According to r2SCAN meta-GGA, Cu2AgIn2Sn (P-4m2) has a mean atomic volume of 20.0 Å3/atom.